Simulation summary

PET-MAD-S 1.6+D3(BJ) (machine-learned potential) predicts that BSi2P (I-42d) (+1.2% uniaxial strain parallel to [100]) has a total energy per atom referenced to zero strain of 1.140 meV per atom and a uniaxial stress σ (positive in tension) of 1.992 GPa. DFT-LDA predicts that zinc-blende InSb (F-43m) (+2% uniaxial strain along [110], other dimensions held) has a total energy per atom referenced to zero strain of 3.128 meV per atom and a uniaxial stress σ (positive in tension) of 1.537 GPa. DFT-LDA predicts that Bi2STeCl2 (P3m1) (-1% uniaxial strain parallel to [0001]) has a total energy per atom referenced to zero strain of 0.233 meV per atom and a uniaxial stress σ (positive in tension) of -0.204 GPa. DFT-LDA predicts that Cs2SeF2Cl4 (I4/mmm) (+0.75% uniaxial strain parallel to [110]) has a total energy per atom referenced to zero strain of 0.082 meV per atom and a uniaxial stress σ (positive in tension) of 0.160 GPa. CHGNet 0.3.0+D3(BJ) (machine-learned potential) gives SrBi2O4 (R-3m) (+3% uniaxial strain parallel to [11-20]) a total energy per atom referenced to zero strain of 1.137 meV per atom and a uniaxial stress σ (positive in tension) of 0.786 GPa. r2SCAN meta-GGA predicts that Mg2Cd5STe6 (R3m) (+1.2% biaxial strain in the (0001) plane) has a total energy per atom referenced to zero strain of 2.148 meV per atom and a mean in-plane stress σ∥ (positive = tensile) of 0.850 GPa. EAM (force field) predicts that TiAgCu4 (F-43m) (+4.5% shear strain between [001] and [110]) has a total energy per atom referenced to zero strain of 5.130 meV per atom and a shear stress τ of 2.627 GPa. AM05 predicts that LiZrPtIn (F-43m) (+1% (001) biaxial strain) has a total energy per atom referenced to zero strain of 1.984 meV per atom and a mean in-plane stress σ∥ (positive = tensile) of 1.814 GPa. GFN1-xTB (tight binding) predicts that GaN (gallium(III) nitride) (under biaxial strain of +2% in the (10-10) plane, other dimensions fixed) has a total energy per atom referenced to zero strain of 7.286 meV per atom and a mean in-plane stress σ∥ (positive = tensile) of 4.274 GPa. rigid-ion Morse (force field) predicts that orthorhombic perovskite barium titanium oxide (applied [010]–[001] shear of +1.5%) (remark: doubtful) has a total energy per atom referenced to zero strain of 0.435 meV per atom and a shear stress τ of 0.726 GPa. r2SCAN meta-GGA gives Sr4ZnCdBi4 (Cm) (+1.2% (001) biaxial strain) a total energy per atom referenced to zero strain of 1.839 meV per atom and a mean in-plane stress σ∥ (positive = tensile) of 0.700 GPa. DFT (PBEsol) predicts that K2SnSe3 (P-1) (under biaxial strain of -1.5% in the (001) plane, other dimensions fixed) has a total energy per atom referenced to zero strain of 1.686 meV per atom and a mean in-plane stress σ∥ (positive = tensile) of -0.573 GPa. rev-vdW-DF2 predicts that 3R-molybdenum(IV) sulfide (R3m) ([11-20] axis strained by +3%, remaining dimensions unchanged) has a total energy per atom referenced to zero strain of 10.15 meV per atom and a uniaxial stress σ (positive in tension) of 5.968 GPa. r2SCAN meta-GGA predicts that NaCuC2 (P4/mmm) (+2% biaxial strain in the (110) plane) has a total energy per atom referenced to zero strain of 9.858 meV per atom and a mean in-plane stress σ∥ (positive = tensile) of 4.402 GPa. r2SCAN+D3(BJ) predicts that SrBiAsO6 (P312) (-2.4% (0001) biaxial strain) has a total energy per atom referenced to zero strain of 15.21 meV per atom and a mean in-plane stress σ∥ (positive = tensile) of -7.345 GPa. r2SCAN meta-GGA gives MgHg3SeTe3 (R3m) (+0.8% biaxial strain in the (0001) plane) a total energy per atom referenced to zero strain of 0.974 meV per atom and a mean in-plane stress σ∥ (positive = tensile) of 0.579 GPa. SCAN+rVV10 gives TlAuI2 (C2/m) (+1% uniaxial strain parallel to [001]) a total energy per atom referenced to zero strain of 0.165 meV per atom and a uniaxial stress σ (positive in tension) of 0.144 GPa. MACE-MPA-0 (machine-learned potential) gives Zr2TaSiC4 (P3m1) (+1.5% (11-20) biaxial strain) a total energy per atom referenced to zero strain of 4.541 meV per atom and a mean in-plane stress σ∥ (positive = tensile) of 3.445 GPa. HSE06 hybrid DFT gives L12 Pd3Sn (-0.75% (111) biaxial strain) a total energy per atom referenced to zero strain of 0.981 meV per atom and a mean in-plane stress σ∥ (positive = tensile) of -1.497 GPa. DFT (PBEsol) predicts that α-SnS (Pnma) (-1% biaxial strain in the (100) plane) (remark: doubtful: it relaxed to a cell whose proportions differ from the given one's by over 8%) has a total energy per atom referenced to zero strain of 1.379 meV per atom and a mean in-plane stress σ∥ (positive = tensile) of -0.956 GPa. PET-MAD-S 1.6 (machine-learned potential) gives Hf2GaBi3 (P-4m2) (-1.5% (001) biaxial strain) a total energy per atom referenced to zero strain of 4.990 meV per atom and a mean in-plane stress σ∥ (positive = tensile) of -2.281 GPa. MEAM (force field) predicts that L12 VPd3 (under biaxial strain of +2.4% in the (111) plane, other dimensions fixed) (remark: not the ground state) has a total energy per atom referenced to zero strain of 23.57 meV per atom and a mean in-plane stress σ∥ (positive = tensile) of 10.06 GPa. DFT-LDA gives Sr2ZnTe2F2 (P-4m2) (+1.2% (100) biaxial strain) a total energy per atom referenced to zero strain of 2.180 meV per atom and a mean in-plane stress σ∥ (positive = tensile) of 1.264 GPa. PET-OMat-S (machine-learned potential) predicts that monoclinic hafnium dioxide (-1% (010) biaxial strain) has a total energy per atom referenced to zero strain of 1.986 meV per atom and a mean in-plane stress σ∥ (positive = tensile) of -2.569 GPa. DFT (PBEsol) gives InGaS2 (Pmn21) (-2.4% uniaxial strain along [010]) (remark: doubtful: it relaxed to a cell whose proportions differ from the given one's by over 8%) a total energy per atom referenced to zero strain of 4.108 meV per atom and a uniaxial stress σ (positive in tension) of -2.578 GPa. CHGNet 0.3.0+D3(BJ) (machine-learned potential) predicts that LiSO3F (lithium fluorosulfonate) (C2/m) (-0.75% (001) biaxial strain) has a total energy per atom referenced to zero strain of 0.188 meV per atom and a mean in-plane stress σ∥ (positive = tensile) of -0.324 GPa. r2SCAN+SOC predicts that CdGa4P4Se (R3m) (+1% uniaxial strain parallel to [0001]) has a total energy per atom referenced to zero strain of 1.026 meV per atom and a uniaxial stress σ (positive in tension) of 1.522 GPa. PET-MAD-S 1.6 (machine-learned potential) gives ZrIn3 (I4/mmm) (under biaxial strain of +2.4% in the (001) plane, other dimensions fixed) a total energy per atom referenced to zero strain of 14.85 meV per atom and a mean in-plane stress σ∥ (positive = tensile) of 4.261 GPa. optB88-vdW gives SnGeSiO6 (P312) (-1.5% (0001) biaxial strain) a total energy per atom referenced to zero strain of 7.085 meV per atom and a mean in-plane stress σ∥ (positive = tensile) of -7.437 GPa. r2SCAN meta-GGA predicts that GeSi5 (I-4m2) (-1.6% uniaxial strain parallel to [001]) has a total energy per atom referenced to zero strain of 2.157 meV per atom and a uniaxial stress σ (positive in tension) of -2.054 GPa. PET-MAD-S 1.6 (machine-learned potential) predicts that LiAuH2 (R-3m) ([0001] axis strained by +3%, remaining dimensions unchanged) has a total energy per atom referenced to zero strain of 2.761 meV per atom and a uniaxial stress σ (positive in tension) of 2.726 GPa. WC gives SiO2 (P6322) (+3.38% shear strain between [11-20] and [1-100]) a total energy per atom referenced to zero strain of -0.956 meV per atom and a shear stress τ of 0.852 GPa.